| Crystal | Space group | experimental value | Method | Result |
|---|---|---|---|---|
| cubic HfGa₇ | No. 225 | - | DFT-r2SCAN | colour CIELAB (L*) 90; colour CIELAB (a*) 3; colour CIELAB (b*) 2; colour CIELAB (C*) 4 |
| tetragonal VMn₄Ga₃ | No. 123 | - | DFT-r2SCAN | resistivity times mean free path along worst axis 42.2 ×10⁻¹⁶ Ω m²; spin polarisation of current 80 % |
| orthorhombic Mg₃Ag₃Ga₈ | No. 71 | - | DFT-r2SCAN | nearest neighbours (Ga–Ga) 2.48 Å; nearest neighbours (Ag–Ga) 2.68 Å; nearest neighbours (Ag–Ag) 2.82 Å; nearest neighbours (Mg–Ag) 3.02 Å; nearest neighbours (Mg–Ga) 3.03 Å |
| orthorhombic WIr₂ | No. 62 | - | DFT-r2SCAN | field gradient Vzz (W) 5.65 ×10²¹ V/m²; field gradient's asymmetry (W) 0.77 |
| tetragonal Sr₂RuAuN | No. 123 | - | DFT-r2SCAN | reflectance (450 nm) 42 %; reflectance (550 nm) 51 %; reflectance (633 nm) 55 %; reflectance (650 nm) 56 % |
| Tb3Al | Pm-3m | - | DFT-r2SCAN | states at the Fermi level per eV per atom of its element (Tb 5d) 1.12; states at the Fermi level per eV per atom of its element (Al 3p) 0.21 |
| rhombohedral Cs₃HgMn₂Br₉ | No. 160 | - | r²SCAN+U+rVV10 | nearest neighbours (Mn–Br) 2.66 Å; nearest neighbours (Hg–Br) 2.77 Å; nearest neighbours (Cs–Br) 3.82 Å |
| monoclinic As₂S₅ (arsenic pentasulfide) | No. 15 | As2S5 (amorphous): longitudinal speed of sound = 2.22 km/s | r²SCAN+rVV10 | bulk over shear modulus 2.31; longitudinal sound speed 2.90 km/s; transverse sound speed 1.52 km/s; mean sound speed 1.70 km/s; Debye temperature 173 K; minimum lattice thermal conductivity 0.38 W/(m K) |
| rhombohedral Pb₂EuI₆ | No. 166 | - | r²SCAN+rVV10 | sizes of spin moments (with spin-orbit coupling, Eu) 6.88 μB; net spin moment (with spin-orbit coupling) 6.94 μB per formula unit |
| Cs3Y2(NH2)9 | R-3c | - | DFT-r2SCAN | density 3.07 g/cm³ |
| orthorhombic Fe₆GaAl₅ | No. 65 | - | DFT-r2SCAN | formation energy -0.23 eV per atom |
| hexagonal UHCl₂ | No. 194 | - | DFT-HSE06 | calculated least direct gap 2.70 eV |
| orthorhombic Na₂Pd₃S₄ | No. 70 | - | DFT-HSE06 | calculated least direct gap 1.64 eV; calculated band gap with spin-orbit coupling 1.63 eV |
| rhombohedral Li₂CaMnCl₆ | No. 146 | - | r²SCAN+U | mean Bader charge (Li) 0.92 e; mean Bader charge (Ca) 1.60 e; mean Bader charge (Mn) 1.48 e; mean Bader charge (Cl) -0.82 e |
| cubic PtZnBi | No. 216 | - | DFT-r2SCAN | states at Fermi level with spin-orbit coupling 0.31 per eV per atom |
| tetragonal WFePd₄ | No. 123 | - | DFT-r2SCAN | formation energy -0.09 eV per atom |